optB86b-vdW run on TiWNi2Si2 (space group P2_1/m), Mn_Ni defect (site 2 of 2), 1 out of 8 (remark: doubtful: it includes the strain energy of another functional's geometry) finished: substitution energy E_sub = 0.23 eV
HSE run on SrPt3Si2 (space group P6_3/mmc), Co_Pt defect (7-fold site), 1 out of 18 finished: substitution energy E_sub = 1.81 eV
LDA run on NaScIn2Cl6 (space group R3), Br_Cl defect (next to 1 Na and 1 Sc), 1 out of 18 (remark: doubtful: it includes the strain energy of another functional's geometry) finished: substitution energy E_sub = 0.35 eV
PET-OMat-S (machine-learned potential) run on Ca2Mg3La (space group P4/mmm), Sr_La defect, 1 out of 4 finished: substitution energy E_sub = 0.17 eV
r2SCAN+D3(BJ)-ATM run on ScBi2SbTe6 (space group Pm), Se substituting for Te (site 1 of 6), 1 in 24 (remark: doubtful: it includes the strain energy of another functional's geometry) finished: substitution energy E_sub = -0.46 eV
r²SCAN run on MgCd3Te4 (space group Amm2), As_Te defect (next to 2 Cd and 2 Mg), 1 out of 16 finished: substitution energy E_sub = 1.90 eV
HSE run on cubic Laves phase NbCo2, Pb_Co defect, 1 out of 16 finished: substitution energy E_sub = 0.69 eV
MACE-MPA-0 (machine-learned potential) run on Al6C3N2 (space group R-3m), As_Al defect (next to 3 C), 1 out of 18 finished: substitution energy E_sub = 1.24 eV
HSE run on GaPSSe3 (space group P1), Te_S defect, 1 out of 6 finished: substitution energy E_sub = 0.74 eV
rev-vdW-DF2 run on SrAuSi (space group P-6m2), Cd substituting for Au, 1 in 8 (remark: doubtful: it includes the strain energy of another functional's geometry) finished: substitution energy E_sub = 1.04 eV
r2SCAN+SOC run on Ti4CoSn (space group P4/mcc), Cd_Sn defect, 1 out of 4 finished: substitution energy E_sub = 0.83 eV
r2SCAN+rVV10 run on ZnIn2SnO6 (space group R3), Ge substituting for Sn, 1 in 7 (remark: doubtful: it includes the strain energy of another functional's geometry) finished: substitution energy E_sub = 0.20 eV
OFR2 run on HfTaVSi6 (space group P2), Ga_Si defect (next to 1 Hf, 5 Si, 1 Ta and 3 V), 1 out of 24 (remark: doubtful: it includes the strain energy of another functional's geometry) finished: substitution energy E_sub = 0.38 eV
GGA-PBEsol run on CaV2O5 (space group Pmmn), Al substituting for V, 1 in 8 finished: substitution energy E_sub = -1.17 eV
HSE run on Pb4S3Se (space group Cmmm), Sn_Pb defect (next to 5 S and 1 Se), 1 out of 16 finished: substitution energy E_sub = 0.48 eV
LDA run on BaCuAs (space group P2_13), Ca_Ba defect, 1 out of 16 (remark: doubtful: it includes the strain energy of another functional's geometry) finished: substitution energy E_sub = 0.28 eV